K2ScO6Cl in Fm-3m by r2SCAN meta-GGA => electron effective mass 0.68 mₑ